Simulation summary

Compound; Space group; System; Functional; Remark; Defect formation energy [eV]
MnNi2Zn; No. 225; neutral Ni-on-Mn antisite defect, 32-atom cell, chemical potentials of the pure elements; r²SCAN+rVV10; -; 1.03
MgZn3W4O16; No. 3; neutral O-site vacancy (site 1 of 8), 24-atom cell, chemical potentials of the pure elements; hybrid DFT (HSE06); doubtful: it includes the strain energy of another functional's geometry; 5.72
MgZn7S4Se4; No. 1; neutral Se-site vacancy (site 2 of 4), 32-atom cell, chemical potentials of the pure elements; DFT (r2SCAN); -; 3.67
W2SeTe3; No. 164; neutral Te interstitial, 48-atom cell, chemical potentials of the pure elements; rVV10; doubtful: the cells may differ in a second way, such as a distortion that only some of them made, so their differences needn't come from the stated change; 2.61
Y6CoSn2; No. 157; neutral Sn-site vacancy, 27-atom cell, chemical potentials of the pure elements; r²SCAN+rVV10+SOC; -; 3.34
Zn3AsBr2I; Pm; neutral Zn vacancy (next to 1 As and 3 Br), 28-atom cell, from the pure elements; DFT (r2SCAN); -; 2.47
LaPdCd; No. 157; neutral Cd-site vacancy, 27-atom cell, chemical potentials of the pure elements; optPBE-vdW; doubtful: it includes the strain energy of another functional's geometry; 1.41
RhPt12In3; No. 123; neutral Pt-site vacancy (site 3 of 5), 32-atom cell, chemical potentials of the pure elements; OFR2; doubtful: it includes the strain energy of another functional's geometry; 1.14
GaB2NAs2; No. 156; neutral B-on-Ga antisite defect, 54-atom cell, chemical potentials of the pure elements; r²SCAN+D3(BJ)+SOC; doubtful: it includes the strain energy of another functional's geometry; 2.10
Sc2Mn3Al; No. 166; neutral Al-site vacancy, 24-atom cell, chemical potentials of the pure elements; DFT-PBEsol; -; 2.86
BeZnSeTe; Pmm2; neutral Be-on-Te antisite, 32-atom cell, from the pure elements; optPBE-vdW; doubtful: it includes the strain energy of another functional's geometry; 3.57
Ga7P6As; R3m; neutral Cu interstitial, 42-atom cell, from the pure elements; r²SCAN+SOC; doubtful: it includes the strain energy of another functional's geometry; 2.39